r²SCAN predicts that a (001)-oriented surface of tetragonal Cu3NiPt2 (I4_1/amd) (22.0 Å film) has a density of states within about 0.2 eV of the Fermi level of 0.865 states/eV per atom.

HSE06 gives a (10-10)-oriented surface of hexagonal Cu2GaMg3Y3 (P-62m) (19.3 Å film) (remark: doubtful: it includes the strain energy of another functional's geometry) a surface energy of 1.25 J/m².